Calculated properties

β-Ga2O3, P on the O site (P_O), O site type: 4 × Ga at mean 2.01 Å, spin polarization 1 μB at q = +4 and 0 μB at q = +3
functional: DD-r2SCAN
remark: it has rearranged away from the named sites; one charge is never the lowest (negative U); the same atoms are lower as another defect; an unsure charge correction; such values missed their lab check
relaxation energy in charge state +4, from the equilibrium geometry of charge state +3: 1.40 eV
relaxation energy in charge state +3, from the equilibrium geometry of charge state +4: 1.97 eV

otherwise adsorbate-free AlN(10-10) surface, reaction NH3(g) + H* → NH2* + H2(g) (exchange with a surface group; the molecule's H atom bonds to the surface group's H atom, and the rest of the molecule stays on the surface) at a surface Al atom, periodic surface cell, 1.23 nm²
functional: RPBE//r2SCAN+rVV10
remark: not checked against measurements; a higher saddle may lie on the way; the barrier may be largely the molecule's release from another site; the saddle covers only a later part of the step; the saddle covers only part of the step; the saddle may be that of another motion
E_a,rev (from adsorbed products): 0.03 eV

ZnSe (F-43m) with Cl on 6.25% of the Se sites (1.4×10²¹ cm⁻³), periodic array of neutral dopants, at the undoped r2SCAN lattice, no spin-orbit coupling
functional: LAK on r2SCAN geometries
remark: not checked against measurements
penetration of the Fermi level into the rigid conduction band of the undoped host filled with as many electrons: 1.238 eV
density of states at the Fermi energy for a rigid-band model of the pristine host with equal electron density: 6.2e+21 per eV per cm³

(Li, P)-codoped w-AlN with Li on 12.5% and P on 12.5% of cation sites, cell relaxed to zero stress, single Al36Li6P6N48 SQS, lowest-energy polarization inversion path found with no imposed uniformity, 48 f.u.
functional: GGA-PBEsol
remark: not checked against measurements
energy barrier for polarization reversal: 45.7 meV per formula unit

amorphous In-Ga-Zn oxide (In:Ga:Zn = 3:1:1), In atom (bonded to 6 O; 3.90 Å from the defect) at interstitial H (charge -1; as a hydroxyl; nearest metals Ga at 2.4 Å, Zn at 2.5 Å, In at 2.6 Å, In at 2.8 Å and In at 2.9 Å)
functional: HSE06 on r2SCAN geometries
remark: such values missed their lab check, which had only other elements; a learned potential made the glass; it may ionize in a larger cell; metals trap two of the electrons, and in HSE06 such forms are almost never as stable as charge +1; includes a lasting rearrangement of the glass
QCC C_Q for In-115: 141 MHz

amorphous In-Ga-Zn oxide (In:Ga:Zn = 1:1:2), H atom (of a hydroxyl; nearest O at 0.979 and 2.00 Å; its O has Ga at 2.07 Å (which has 5 O), In at 2.12 Å (4 O)) at interstitial H (charge +1; as a hydroxyl; nearest metals Ga at 2.5 Å, In at 2.6 Å, In at 2.7 Å, Ga at 2.9 Å and Zn at 3.0 Å)
functional: HSE06 on r2SCAN geometries
remark: such values missed their lab check, which had only other elements; a learned potential made the glass
²H quadrupolar coupling constant (C_Q): 0.256 MHz
EFG tensor asymmetry: 0.07

clean MgO(100) after replacing O with 2 F at 5.7 nm⁻², recoil ejection of F from the surface, topmost F, bonded to 3 Mg atoms of the slab, initial velocity along the outward normal, 1.41 nm² supercell, T = 0 K
functional: r²SCAN
remark: on a coarse k-mesh that may miss the band edges
computed electronic band gap of the surface slab before the recoil impulse: 4.00 eV

the aqueous cleavage of the Si-O bond of Si(OH)F2-OH by H2F3⁻, 3 further explicit waters, etchant at 1 mol/L, an alternative to the lowest path found, associative path
functional: r2SCAN-D4/SMD//B3LYP-D4
remark: this method missed its lab check
Δ‡G at 25 °C (greatest increase from the reactants or any preceding local minimum): 33.1 kJ mol⁻¹

gaseous RuHCl5
functional: ωB97M-V//ωB97X-D3(BJ)
remark: the singlet is spin-contaminated, so the true gap may be twice this; spin-contaminated; a species has a lower, rearranged form
singlet energy relative to the triplet: 61.7 kJ mol⁻¹

aqueous reaction H2O + H10Si5 (SMILES [SiH2]1[SiH2][SiH2][SiH2][SiH2]1) → SiH2(OH)(SiH2SiH2SiH2SiH3), un-ionized molecules at 1 M in pure water, without explicit solvation
functional: ωB97M-V/C-PCM//B3LYP-D4
remark: checked against only a few measurements
Gibbs free energy change for the reaction at 25 °C: -54.6 kJ mol⁻¹

gaseous Sn(CH3)(OH)3
functional: ωB97X-D3(BJ)
electric dipole magnitude: 0.29 D

Sc(Me-amd)Cp2 adsorbed on Al/Sc-terminated Al3Sc(111) precovered with 6.9 CH3 per nm², 2.03 nm² cell, Me-amd: N,N'-dimethylacetamidinate
functional: r2SCAN+rVV10//rev-vdW-DF2
remark: the same calculation in rev-vdW-DF2 missed its lab check on clean surfaces; it binds differently on the clean surface
adsorption energy penalty vs. the clean surface (positive = weaker binding): 0.57 eV

gas-phase protolysis WHCp2I + HI → WCp2I2 + H2
functional: transition-state theory with Eckart tunneling on PW6B95-D3(BJ)//ωB97X-D3(BJ)
remark: the same calculation in ωB97M-V missed its lab check on rates
log₁₀ of the rate coefficient in cm³ molecule⁻¹ s⁻¹ at 100 °C in the high-pressure limit: -27.1
log₁₀ of the rate coefficient in cm³ molecule⁻¹ s⁻¹ at 200 °C in the high-pressure limit: -24.1
log₁₀ of the rate coefficient in cm³ molecule⁻¹ s⁻¹ at 300 °C in the high-pressure limit: -22.1
log₁₀ of the rate coefficient in cm³ molecule⁻¹ s⁻¹ at 400 °C in the high-pressure limit: -20.6

non-crystalline In-Zn oxide of metal composition In:Zn = 2:1, In atom (bonded to 5 O and 1 H; to 5 O without the defect; 2.07 Å from the defect) at interstitial H (charge -1; as H on metal; nearest metals Zn at 1.7 Å, In at 2.1 Å, In at 3.0 Å, Zn at 3.3 Å and In at 3.9 Å)
functional: HSE06 on r2SCAN geometries
remark: such values missed their lab check, which had only other elements; a learned potential made the glass; usually not the lowest form at this charge
QCC C_Q for In-115: 120 MHz

6-atom niobium nucleus on the clean ZrN(100) surface, most stable horizontal arrangement
functional: r2SCAN+rVV10
shortest Nb-Nb bond length in the cluster: 2.45 Å
closest contact with a surface N atom: 2.09 Å
total Bader charge of the cluster: 0.21 e
Σm_Hirshfeld over the cluster atoms (spin only): 2.8 Bohr magnetons
adhesion energy relative to the free cluster frozen in its supported geometry (positive = bound): 18.11 eV

amorphous In-Ga-Zn oxide (In:Ga:Zn = 1:3:2), O atom (bonded to 2 Ga and 1 Zn; 2.15 Å from the defect) at interstitial H (charge +1; as a hydroxyl; nearest metals Ga at 2.4 Å, In at 2.6 Å, Ga at 2.7 Å, Zn at 2.9 Å and Ga at 3.2 Å)
functional: LAK on r2SCAN geometries
remark: such values missed their lab check; a learned potential made the glass
¹⁷O QCC (C_Q): 5.16 MHz

hexagonal La2O3, C on the La site (C_La), M_tot = 2 μ_B at q = -3, M_tot = 1 μ_B at q = -4
functional: HISS + one-dimensional multiphonon theory with HSE06 coupling
remark: the same atoms are lower as another defect; such values missed their lab check badly, and real capture can be far faster
electron capture cross-section σ_n at 300 K via direct multiphonon emission, defect charge q = -3 before capture: 5.2e-19 cm²

CH4 on the fluorinated (001) surface of monoclinic ZrO2 carrying 7.5 bridging F atoms per nm², undissociated, 0.93 molecules/nm²
functional: HSE06-D3//r2SCAN+rVV10
remark: not checked against measurements
adsorption energy (negative if bound): -0.28 eV

wurtzite ZnO (space group P63mc), Pb on Zn's site, net spin 1 μB at charge +1 and 0 μB at charge 0
functional: r²SCAN
mass-weighted atomic displacement between the relaxed +1 and 0 charge states: 1.81 amu^½ Å
maximum displacement of any atom between the q = +1 and q = 0 geometries: 0.20 Å

hexagonal BN, B-on-N antisite defect (B_N), M_tot = 0 μ_B at q = 0, M_tot = 1 μ_B at q = -1
functional: r²SCAN
remark: such energies were too low in their lab check
vertical emission energy for radiative electron capture at charge state 0: 1.68 eV
E_abs for electron photoemission to the conduction band from q = -1 (vertical): 2.44 eV
vertical emission energy for radiative hole capture at charge state -1: 2.34 eV
vertical valence-band-to-defect transition energy, initial charge 0: 3.10 eV

substitutional Mg on the Al site at the Σ3 (111)[1-10] symmetric tilt grain boundary of CsCl-type IrAl, 1 solute atom per 0.62 nm²
functional: GGA-PBEsol
remark: not checked against measurements; the fracture surfaces are metastable
ΔW_sep per solute atom (Rice-Wang), solute at the most stable site of either fracture surface, negative for embrittlement: 0.10 eV

Re monomer on Cu(110)
functional: transition-state theory on PBEsol with r2SCAN+rVV10's prefactor
remark: the same calculation in r2SCAN+rVV10 missed its lab check on barriers; the adatom is metastable, as it's lower once it enters or rearranges the surface; functionals disagree on its spin
jump rate per path in the next-easiest direction after the easiest at 25 °C: 1.2e-23 s⁻¹
jump rate per path in the next-easiest direction after the easiest at 100 °C: 1.6e-16 s⁻¹
jump rate per path in the next-easiest direction after the easiest at 250 °C: 2.1e-08 s⁻¹
jump rate per path in the next-easiest direction after the easiest at 400 °C: 0.00068 s⁻¹

anatase TiO2 (space group I41/amd), vanadium (V, which isn't a vacancy) on Ti's site, charge 0, spin 1/2, about Cs symmetry, nucleus: O with 2 Ti at 1.88 to 1.90 Å and 1 V at 2.08 Å, 2.08 Å from the atom with the most spin
functional: HSE
a_iso(¹⁷O): 0.35 MHz
uniaxial hyperfine constant b of the oxygen-17 nucleus (A∥ = a + 2b): -3.15 MHz
C_Q(¹⁷O): 1.79 MHz
asymmetry parameter of the electric-field-gradient (EFG) tensor: 0.37
site spin magnetisation (Voronoi-cell integration): 0.017 electrons
N_p↑ − N_p↓ in the atom's PAW sphere: 0.006 electrons

Si dangling bond (backed by two O and one Si) with added S near the interface of SiO2 on Si(001) (model 2), 0.9 Å from interface 1 on the amorphous SiO2 side
functional: HSE
remark: one site in one model; the passivant also bonds to other atoms; its rebonding leaves an atom further out short of a bond
integrated spin density in charge state 0: 1 Bohr magnetons
nearest-neighbour distance of the S atom (S–Si), q = 0: 2.123 Å
partial charge of the sulfur atom from intrinsic atomic orbitals, charge state 0: -0.47 e
highest Hirshfeld atomic spin density, on Si, q = 0: 0.42 Bohr magnetons